DFT results

* V_N defect in the interface region of Al₂O₃ on GaN(0001), 0.9 Å into GaN from interface 2, N-face GaN (0001̄) / Al₂O₃, mixed 1 Al, 3 Ga coordination: HISS (remark: one site in one model; the same calculation in HSE06 missed its lab check) transition level above valence band of GaN (+1/0) 3.89 eV
* V_O defect in the interface region of SiO₂ on GaN(11̄00), 0.7 Å deep in the a-SiO₂ layer measured from interface 2, bonded to 1 Ga and 1 Si: TASK (remark: one site in one model; not converged with the cell's size; the same calculation in HSE06 missed its lab check) transition level above valence band of GaN (+2/0) 1.07 eV